First-principles data

Q: What does LDA give for Ga2SeTe2 [R-3m]?
A: The cell volume per atom is 23.9 Å^3/atom.

Task: estimate the AM05 result for FeRu [Pm-3m].
Answer: calculated energy gap 0.00 eV

Q: What does r2SCAN give for Zr3CN2 [Immm, orthorhombic] (+1.2% shear strain between [001] and [010])?
A: The calculated energy gap is 0.00 eV.

Task: estimate the PBE result for InBSb2 [R3m, rhombohedral].
Answer: cell volume per atom 26.8 Å^3/atom

Task: estimate the PBE result for Al3AsSb2 [P3m1, trigonal].
Answer: formation energy from the elements -0.24 eV atom⁻¹

Q: What does PBEsol give for GaSc5N6 [P-3m1, trigonal]?
A: The elastic modulus C33 is 436.2 GPa, the elastic modulus C44 is 121.8 GPa, the Poisson's ratio (Voigt–Reuss–Hill average) is 0.235, the speed of sound (longitudinal, polycrystalline) is 9.093 km/s, the isotropic aggregate VS is 5.352 km/s and the elastic-constant Debye temperature TD is 797.7 K.

Task: estimate the PBEsol result for ZrHf2O6 [I4/mmm, tetragonal] (at 12 GPa).
Answer: calculated energy gap 3.61 eV

Task: estimate the MACE-MPA-0 (machine-learned potential) result for fluorite-type cobalt disilicide (+3% uniaxial strain along [110]) (remark: without LO-TO splitting).
Answer: highest Γ-point phonon frequency 335 cm-1

Q: What does SevenNet-l3i5 (machine-learned potential) give for Zn5Hg2S6Te [R3m, rhombohedral]?
A: The cell volume per atom is 23.4 Å^3/atom.

Task: estimate the GLLB-SC result for silica [C2/c, monoclinic] (remark: doubtful).
Answer: hole effective mass (harmonic mean over directions) 2.910 m₀

Q: What does WC give for TiWGe2 [Pmm2, orthorhombic] (-0.75% uniaxial strain along [001])?
A: The mean density of states in a window of roughly ±0.2 eV centred on EF is 0.421 states/eV per atom and the ⟨vF⟩ is 5.712 10⁵ m/s.

Task: estimate the vdW-DF-C09 result for ordered Mg0.5Cd0.5Te [R3m, rhombohedral].
Answer: formation energy from the elements -0.53 eV atom⁻¹